AM05 predicts that ZrSnGe<sub>2</sub>O<sub>8</sub> (space group Cmmm) (1 + 1 superlattice) has a calculated energy band gap of 1.89 eV.
HSE12s predicts that Pd2AgZn (space group P4/mmm) has a calculated energy band gap of 0.00 eV.
AM05 gives the Nb-V-Pd compound Nb<sub>5</sub>V<sub>5</sub>Pd<sub>2</sub> (space group Pmmm) (1 + 1 superlattice) a calculated energy band gap of 0.00 eV.
revPBE0 gives BaAgSb (barium silver antimonide) (space group P6<sub>3</sub>/mmc) a calculated energy band gap of 1.22 eV.
r²SCAN gives Y<sub>10</sub>BC (space group P2<sub>1</sub>/m) (2 + 2 superlattice) a calculated energy band gap of 0.00 eV.
LDA gives S2SeTeZr2 (space group #6) (periodic 1/1 multilayer) a calculated energy band gap of 0.00 eV.
HSE06 predicts that the Ti-Cu-Al compound Ti<sub>2</sub>CuAl<sub>3</sub> (space group P-6m2) has a calculated energy band gap of 0.00 eV.
PBEsol predicts that Ca<sub>2</sub>Sn<sub>2</sub>AsP (space group P4mm) has a calculated energy band gap of 0.00 eV.
r²SCAN predicts that NaLiTa<sub>2</sub>O<sub>6</sub> (sodium lithium tantalum oxide) (space group R3) (1 + 1 superlattice) has a calculated energy band gap of 3.98 eV.
HISS predicts that Mo2RuPtSi2 (space group Pmc21) (1 + 1 superlattice) has a calculated energy band gap of 0.00 eV.
HSE12 predicts that Hf<sub>6</sub>FeSe<sub>2</sub> (hafnium iron selenide) (space group P-62m) has a calculated energy band gap of 0.00 eV.
WC gives Ta<sub>2</sub>RhAuCo<sub>2</sub>Cd<sub>2</sub> (space group P-4m2) (1 + 1 superlattice) a calculated energy band gap of 0.00 eV.
PBEsol gives the Mo-Fe compound MoFe<sub>3</sub> (space group Cmcm) a calculated energy band gap of 0.00 eV.
HSE06 predicts that Sr<sub>2</sub>Y<sub>2</sub>O<sub>4</sub>IBr (space group P4mm) (2 + 2 superlattice) has a calculated energy band gap of 3.81 eV.
HSE06 gives the Au-Cu compound AuCu<sub>2</sub> (space group Cmcm) a calculated energy band gap of 0.00 eV.
HSE06 predicts that the Ca-Au-Ga compound CaAu<sub>3</sub>Ga (space group I4mm) has a calculated energy band gap of 0.00 eV.